First-principles data

Task: estimate the DFT (r2SCAN) result for a Ta–N defect pair (Ta_Hf–N_O) in monoclinic hafnium oxide in P2_1/c (remark: the host may rearrange around N_O–Ta_Hf(+5)).
Answer: metastable (+4/+5) defect level above the top of the valence band 0.29 eV